At the ωB97M-V//ωB97X-D3(BJ) level, the gas-phase dissociation MeCpH → MeCp + H (parent molecule: 1-methylcyclopentadiene) (remark: not checked against measurements) shows a ΔE_diss(0 K) of 3.38 eV.
According to r2SCAN + Boltzmann transport with a constant relaxation time, hexagonal Be₅Zr in P6/mmm, hexagonal (r2SCAN-relaxed structure) (remark: this method missed its lab check on Hall coefficients for a constant mean free path) has an initial slope dρ_H/dB of the ordinary Hall resistivity for B ∥ a at 295 K (negative if electron-like) of 7.24 ×10⁻¹⁰ m³/C, a normal Hall coefficient at 295 K in a weak magnetic field parallel to c (negative for n-type conduction) of 12.2 ×10⁻¹⁰ m³/C and a direction-averaged initial slope dρ_H/dB of the ordinary Hall resistivity at 295 K (negative if electron-like) of 8.87 ×10⁻¹⁰ m³/C.